Crystal; Space group; Functional; Modulus of rigidity (G) [GPa]; E [GPa]
Ir2NTa4; Fd-3m; r2SCAN; 81; 223
Sb4Te2Y; R-3m; r²SCAN+D4; 16; 43
GeO4Pb; I41/a; r2SCAN; 49; 132
CaNb2O4; Cmcm; r2SCAN; 78; 205
Ba8O15; C2/m; r2SCAN; 39; 99
Ba8O6Si; I4/mmm; r2SCAN; 25; 65
MgNb2O6; C2; PBEsol; 36; 96
Ge2N2O; Imm2; r²SCAN+rVV10; 57; 139